Calculated properties

[r²SCAN] Se-substituted N dangling bond (two Al and one Ga back-bond) near the interface of SiO2 grown on the polar faces of Al0.25Ga0.75N, depth 1.0 Å in the Al0.25Ga0.75N, N-polar (000-1) face against SiO2, interface 2 (remark: one site in one model; one charge is only metastable; includes a wider rearrangement of the stack; its depth differs with its charge; the same calculation in HSE06 missed its lab check): transition level above valence band of Al0.25Ga0.75N (+2/+1) = -0.15 eV, transition level above valence band of Al0.25Ga0.75N (+2/0) = -0.09 eV
[TASK] Se-substituted N dangling bond with two Si back-bonds near the Si3N4/polar Al0.25Ga0.75N interfaces, within amorphous Si3N4, 3.3 Å from interface 1 (Al0.25Ga0.75N (0001), metal face, against Si3N4) (remark: one site in one model; one charge is only metastable; the glass itself may hold the carrier; involves a charge at which the stack's own anions bond to each other; the carrier is trapped on other atoms nearby; the same calculation in HSE06 missed its lab check): transition level above valence band of Al0.25Ga0.75N (+2/+1) = 0.40 eV, transition level above valence band of Al0.25Ga0.75N (+2/0) = 0.41 eV
[r²SCAN] interstitial H in the near-interface region of the Al2O3/Al0.25Ga0.75N(0001) system, 5.0 Å into the Al0.25Ga0.75N from interface 2, the N face, (000-1), of Al0.25Ga0.75N against Al2O3, bonded to 1 N at charge +1, bonded to 2 Al + 1 Ga at charge -1 (remark: one site in one model; a metastable level in HSE06; the same calculation in HSE06 missed its lab check): transition level above valence band of Al0.25Ga0.75N (0/-1) = 1.40 eV